Simulation summary

With HSE06, we obtain for Zn3Al4Ga [R-3m, no. 166] a bulk modulus K of 76 GPa.
Calculations on the (101) surface of PtSi [I4/mcm] (8.0 Å film) with SevenNet-l3i5 (machine-learned potential) yield a surface energy γ of 1.32 J/m².